DFT results

formula & space group & method & CIELAB lightness L* & a* & colour coordinate b* & colour coordinate C* (CIELAB) \\
\hline
Cu$_{6}$BaP$_{2}$ & P4/mmm & DFT-r2SCAN & 73 & -1 & 8 & 8 \\
RuYSb$_{2}$ & P4/nmm & DFT-r2SCAN & 78 & 1 & 5 & 5 \\
Ru5GaAl6 & Immm & DFT-r2SCAN & 77 & 0.00 & 8 & 8 \\
NiPtAu & I4mm & DFT-r2SCAN & 85 & 0.00 & 2 & 2 \\
In$_{3}$RhMg$_{2}$ & P6$_{3}$/mmc & DFT-r2SCAN & 83 & -3 & -1 & 3 \\
ZnPd$_{2}$Ca$_{2}$ & C2/c & DFT-r2SCAN & 80 & 2 & 12 & 12 \\
Ga$_{3}$InAu$_{2}$Ca$_{2}$ & Cm & DFT-r2SCAN & 80 & 1 & -2 & 2 \\
Mo$_{3}$V$_{2}$Ta & P4/mmm & DFT-r2SCAN & 81 & -2 & 1 & 2 \\